Computed values

compound & space group & case & theory & bulk modulus [GPa] \\
\hline
GaAlP2 & P3m1 & at the lattice parameters of GaAlAs2 & PET-MAD-S 1.6 (machine-learned potential) & 51 \\